Within PET-OMAD-S (machine-learned potential), neutral interstitial H in monoclinic Ga2Se3 (30-atom cell, Se-rich) is found to have a defect formation energy of 0.25 eV.

a tetragonal ZrTi2N2O(110) slab (I4mm) (6.6 Å film) was studied in DFT (PBEsol), where its avg. NN distance rNN equals 2.068 Å, its slab thickness between the outermost nuclei equals 4.676 Å and its shortest interatomic distance equals 1.957 Å.

Within PET-OMAD-S (machine-learned potential), an orthorhombic WMo(010) slab (Cmme) (6.7 Å film) is found to have a surface formation energy of 3.30 J/m^2.

Within DFT (PBEsol), a B3 ZnO(110) slab (8.0 Å film) is found to have a surface formation energy of 1.05 J/m^2.

monoclinic MgCd2ZnTe4 (Cm) was studied in PBE0@PBE, where its computed min. direct gap equals 2.427 eV.

Within PBE+D3(BJ), monoclinic Cd2HgCl6 (C2/m) is found to have a volume per atom of 25.4 Å³ per atom.

a cubic GaN(110) slab (6.4 Å film) was studied in DFT (PBEsol), where its avg. NN distance rNN equals 1.886 Å, its slab thickness between the outermost nuclei equals 4.831 Å and its shortest interatomic distance equals 1.846 Å.

Within DFT (PBEsol), a B27 FeB(001) slab (5.9 Å film) is found to have a surface formation energy of 3.23 J/m^2.

Within PBE0, neutral Hf on the Ge site in orthorhombic HfTiGe2O8 (Immm) (36-atom cell) is found to have a computed largest spacing between adjacent energy levels near the Fermi level of 4.207 eV and a computed gap between the highest occupied and lowest unoccupied levels of 4.207 eV.

Na4InVO6 (Cm) was studied in PET-OMAD-S+D3(BJ) (machine-learned potential), where its B0 equals 50 GPa.

The (11-20) surface of Ca2Zn2S3Se (P3m1) (4.2 Å film) was studied in DFT (PBE), where its avg. NN distance rNN equals 2.427 Å, its slab thickness between the outermost nuclei equals 2.487 Å and its shortest interatomic distance equals 2.226 Å.

Bi substituting for Sn (next to 4 Ge) in Sn2GeSi (P3m1) (1 in 16) was studied in DFT (PBE), where its DOS within ~0.4 eV of EF equals 0.195 states/eV per atom.

Within MACE-MPA-0 (machine-learned potential), Ga replacing Al (site 1 of 3) in rhombohedral CoAl6 (R-3m) (1 in 24) is found to have a ΔE_sub of 0.22 eV.

monoclinic Nb2Mo3 (C2/m) was studied in r2SCAN+SOC, where its DOS within ~0.2 eV of EF equals 0.523 states/eV per atom.

orthorhombic Tl4SeS3 (Fmm2) was studied in DFT (r2SCAN), where its crystal density equals 7.504 g cm⁻³, its avg. NN distance rNN equals 2.799 Å, its length of lattice vector a equals 6.947 Å, its lattice parameter b equals 11.28 Å, its lattice constant c equals 11.21 Å and its Se–neighbour distance averaged over the 2 closest atoms equals 2.686 Å.

a monoclinic CoNiGeSi(100) slab (P2_1) (9.0 Å film) was studied in DFT (PBEsol), where its workfunction equals 4.79 eV.

Pb replacing Bi (site 1 of 2) in rhombohedral ScBi2GaO6 (R3) (1 in 8) was studied in SCAN, where its total spin magnetic moment of the cell equals 1.001 μ_B and its highest spin magnetic moment among all atomic sites equals 0.191 μ_B.

monoclinic InGa2AlSb3As (Cm) was studied in PBE+D3, where its DOS within ~0.4 eV of EF equals 0.048 states/eV per atom.

Within DFT (r2SCAN), an orthorhombic TaNb2WO8(010) slab (Cmm2) (7.0 Å film) is found to have a DOS within ~0.2 eV of EF of 0.446 states/eV per atom.

Within DFT (PBE), tetragonal Pb2SnS2Se (I4mm) is found to have a volume per atom of 28.1 Å³ per atom.

Within rev-vdW-DF2, an atomically thin sheet of monoclinic CrPSe4 (C2/m) (2 layers) (remark: doubtful: the k-mesh, or the interpolation on it, may be too coarse) is found to have a net magnetic moment μ of 0.50 μ_B/atom.

Within DFT (PBEsol), Y6Tl2SiC (Fm-3m) is found to have a crystal density of 6.246 g cm⁻³, an avg. NN distance rNN of 2.670 Å, a length of lattice vector a of 10.15 Å, a C–neighbour distance averaged over the 6 closest atoms of 2.407 Å and a Si–neighbour distance averaged over the 6 closest atoms of 2.666 Å.

Within DFT-LDA, an atomically thin sheet of monoclinic Ta2PdS6 (C2/m) (2 layers) is found to have a workfunction of 5.78 eV.

The neutral Pt vacancy (site 5 of 5) in tetragonal PdPt5GeSi5 (P4mm) (48-atom cell, from the pure elements) was studied in DFT (r2SCAN), where its defect formation energy equals 2.25 eV.